Calculated properties

Compound, Space group, Case, Functional, Remark, Result
Ag2Al2Cu(10-11) slab, "R-3m, no. 166", 7.4 Å film, HISS, doubtful: it includes the strain energy of another functional's geometry, specific surface energy 1.03 J/m^2
Ag2BrI, "P63mc, no. 186", "2D slab, 1 layer", r2SCAN+D3(BJ), doubtful, valence band maximum below the vacuum level 6.30 eV
HfO4Zn2(010) slab, "Pbam, no. 55", 4.8 Å film, GGA-PBEsol, -, calculated minimum direct band gap 2.880 eV
RuSiTi, "Pnma, no. 62", "As_Si center, 1 in 8", HSE06, -, energy of substitution 0.34 eV